{"compound": "rutile (TiO2)", "system": "fluorine substituting for oxygen (F_{O})", "method": "r2SCAN with HSE06 band edges", "remark": "further charges may be stable", "unpaired electrons (charge +1)": 0.00, "unpaired electrons (charge 0)": 1}
{"compound": "tetragonal BaMnPF(101) surface", "space_group": "P4/nmm, No. 129", "system": "top layer P, then MnF", "method": "r²SCAN", "filled surface states above valence top [eV]": 0.15, "tensile surface stress averaged over directions [N/m]": 0.4}